trigonal BiGeTe3 [P-31m] / rVV10 / shear modulus (Hill average): 12.93 GPa / Young's modulus (Hill average): 33.35 GPa / elastic constant C11: 57.00 GPa / elastic constant C12: 19.47 GPa / elastic constant C13: 16.40 GPa / elastic constant C33: 30.68 GPa
trigonal Br6CsLiTe [P312] / SevenNet-l3i5+D3(BJ) (machine-learned potential) / shear modulus (Hill average): 4.63 GPa / Young's modulus (Hill average): 12.17 GPa / elastic constant C11: 20.70 GPa / elastic constant C12: 8.92 GPa / elastic constant C13: 8.16 GPa / elastic constant C33: 11.57 GPa
cubic AsAuBa2 [Fm-3m] / DFT-PBEsol / shear modulus (Hill average): 23.62 GPa / Young's modulus (Hill average): 59.53 GPa / Poisson's ratio (Hill average): 0.260 / longitudinal speed of sound in a polycrystal: 3.108 km/s / transverse speed of sound in a polycrystal: 1.770 km/s / elastic Debye temperature: 188.3 K
orthorhombic Rh8Sb2Zr [Immm] / PET-OMAD-S (machine-learned potential) / shear modulus (Hill average): 65.54 GPa / Young's modulus (Hill average): 176.3 GPa / Poisson's ratio (Hill average): 0.345 / longitudinal speed of sound in a polycrystal: 5.005 km/s / transverse speed of sound in a polycrystal: 2.436 km/s / elastic Debye temperature: 324.5 K
SnAg2InBi [P3m1] / PET-MAD-S 1.6 (machine-learned potential) / shear modulus (Hill average): 11.23 GPa / Young's modulus (Hill average): 31.45 GPa / elastic constant C11: 67.89 GPa / elastic constant C12: 48.97 GPa / elastic constant C13: 39.85 GPa / elastic constant C33: 83.42 GPa
La3ZnIn2 [P-3m1] / MACE-MPA-0 (machine-learned potential) / shear modulus (Hill average): 18.36 GPa / Young's modulus (Hill average): 48.72 GPa / elastic constant C11: 79.02 GPa / elastic constant C12: 34.85 GPa / elastic constant C13: 26.45 GPa / elastic constant C33: 88.64 GPa
rhombohedral BiLi12O16Ta3 [R3m] / MACE-MPA-0 (machine-learned potential) / shear modulus (Hill average): 58.05 GPa / Young's modulus (Hill average): 144.8 GPa / highest zone-centre vibration of the computed cell: 798.3 cm⁻¹ / energy of mixing from Li3BiO4 and Li3TaO4 in the I-43m structure: -15.56 meV/atom / Poisson's ratio (Hill average): 0.247 / longitudinal speed of sound in a polycrystal: 5.530 km/s
monoclinic CoNi4 [C2/m] / MACE-MPA-0 (machine-learned potential) / shear modulus (Hill average): 103.2 GPa / Young's modulus (Hill average): 267.1 GPa / Poisson's ratio (Hill average): 0.294 / longitudinal speed of sound in a polycrystal: 6.300 km/s / transverse speed of sound in a polycrystal: 3.403 km/s / elastic Debye temperature: 509.3 K
ZrTi3C2Se2 [P3m1] / DFT-PBEsol / shear modulus (Hill average): 125.1 GPa / Young's modulus (Hill average): 302.2 GPa / elastic constant C11: 312.5 GPa / elastic constant C12: 85.90 GPa / elastic constant C13: 107.0 GPa
rhombohedral As7PSc3Y5 [R3m] / DFT-r2SCAN / shear modulus (Hill average): 58.09 GPa / Young's modulus (Hill average): 142.0 GPa / energy of mixing from Y5Sc3As8 and Y5Sc3P8 in the R-3m structure: 4.751 meV/atom / Poisson's ratio (Hill average): 0.222 / longitudinal speed of sound in a polycrystal: 5.632 km/s / transverse speed of sound in a polycrystal: 3.366 km/s
rhombohedral Hf2Se3 [R-3] / PET-OMat-S (machine-learned potential) / shear modulus (Hill average): 33.29 GPa / Young's modulus (Hill average): 85.46 GPa / elastic constant C11: 100.3 GPa / elastic constant C12: 37.93 GPa / elastic constant C13: 55.30 GPa / elastic constant C33: 95.44 GPa
monoclinic O8Sr2Zr3 [C2/m] / DFT-r2SCAN / shear modulus (Hill average): 49.02 GPa / Young's modulus (Hill average): 128.8 GPa / Poisson's ratio (Hill average): 0.314 / longitudinal speed of sound in a polycrystal: 6.145 km/s / transverse speed of sound in a polycrystal: 3.200 km/s / elastic Debye temperature: 428.6 K
PdPt2Si2 [P4/mbm] / PET-OMat-S (machine-learned potential) / shear modulus (Hill average): 35.69 GPa / Young's modulus (Hill average): 100.6 GPa / elastic constant C11: 235.0 GPa / elastic constant C12: 156.8 GPa / elastic constant C13: 165.7 GPa / elastic constant C33: 215.4 GPa
tetragonal AuS2Tl [P4/mbm] / MACE-MPA-0 (machine-learned potential) / shear modulus (Hill average): 5.34 GPa / Young's modulus (Hill average): 14.75 GPa / elastic constant C11: 26.79 GPa / elastic constant C12: 13.93 GPa / elastic constant C13: 9.59 GPa / elastic constant C33: 81.33 GPa
Mg3SiGe [Pmc21] / PET-OMAD-S (machine-learned potential) / shear modulus (Hill average): 25.12 GPa / Young's modulus (Hill average): 65.50 GPa / highest zone-centre vibration of the computed cell: 317.1 cm⁻¹ / energy of mixing from Mg3Si2 and Mg3Ge2 in the P4/mbm structure: 3.087 meV/atom / Poisson's ratio (Hill average): 0.304 / longitudinal speed of sound in a polycrystal: 5.471 km/s
trigonal As2K2PbSn [P3m1] / BLYP / shear modulus (Hill average): 11.19 GPa / Young's modulus (Hill average): 27.84 GPa / elastic constant C11: 40.04 GPa / elastic constant C12: 10.64 GPa / elastic constant C13: 10.06 GPa
monoclinic BiCd2Sb3Sr4 [Cm] / MACE-MPA-0 (machine-learned potential) / shear modulus (Hill average): 15.27 GPa / Young's modulus (Hill average): 38.46 GPa / highest zone-centre vibration of the computed cell: 140.3 cm⁻¹ / energy of mixing from Sr2CdSb2 and Sr2CdBi2 in the Cmc21 structure: -0.154 meV/atom / Poisson's ratio (Hill average): 0.260 / longitudinal speed of sound in a polycrystal: 2.901 km/s
NaSr2O6At [Fm-3m] / DFT-PBEsol / shear modulus (Hill average): 46.62 GPa / Young's modulus (Hill average): 118.3 GPa / elastic constant C11: 178.3 GPa / elastic constant C12: 38.67 GPa / elastic constant C44: 35.39 GPa / highest zone-centre vibration of the computed cell: 725.1 cm⁻¹
ZrNi6Pt2 [Immm] / EAM (force field) / shear modulus (Hill average): 52.98 GPa / Young's modulus (Hill average): 144.5 GPa / highest zone-centre vibration of the computed cell: 272.4 cm⁻¹ / energy of mixing from ZrPt8 and ZrNi8 in the I4/mmm structure: -112.1 meV/atom / Poisson's ratio (Hill average): 0.364 / longitudinal speed of sound in a polycrystal: 4.475 km/s
tetragonal Co4CuNi3P4 [I-42m] / PET-OMat-S (machine-learned potential) / shear modulus (Hill average): 61.87 GPa / Young's modulus (Hill average): 167.9 GPa / highest zone-centre vibration of the computed cell: 473.4 cm⁻¹ / energy of mixing from CoNiP and CoCuP in the P4/nmm structure: -1.396 meV/atom / Poisson's ratio (Hill average): 0.357 / longitudinal speed of sound in a polycrystal: 6.090 km/s
antiperovskite NSbSr3 [Pm-3m] / DFT-r2SCAN / shear modulus (Hill average): 41.50 GPa / Young's modulus (Hill average): 97.60 GPa / elastic constant C11: 109.2 GPa / elastic constant C12: 20.68 GPa / elastic constant C44: 39.77 GPa / Poisson's ratio (Hill average): 0.176
hexagonal NbTa3Zn12 [P-6m2] / SevenNet-l3i5 (machine-learned potential) / shear modulus (Hill average): 10.99 GPa / Young's modulus (Hill average): 31.60 GPa / elastic constant C11: 98.65 GPa / elastic constant C12: 93.15 GPa / elastic constant C13: 58.70 GPa / elastic constant C33: 137.5 GPa
Sc10Bi3Sb5Te2 [Amm2] / PET-OMat-S (machine-learned potential) / shear modulus (Hill average): 30.63 GPa / Young's modulus (Hill average): 78.64 GPa / highest zone-centre vibration of the computed cell: 201.0 cm⁻¹ / energy of mixing from Sc5Bi4Te and Sc5Sb4Te in the I4/mmm structure: 2.576 meV/atom / Poisson's ratio (Hill average): 0.284 / longitudinal speed of sound in a polycrystal: 4.058 km/s
tetragonal Ni2Ti3W [P4/mmm] / EAM (force field) (remark: doubtful: it relaxed to a cell whose proportions differ from the given one's by over 8%) / shear modulus (Hill average): 59.13 GPa / Young's modulus (Hill average): 156.8 GPa / elastic constant C11: 198.7 GPa / elastic constant C12: 127.6 GPa / elastic constant C13: 131.6 GPa / elastic constant C33: 175.9 GPa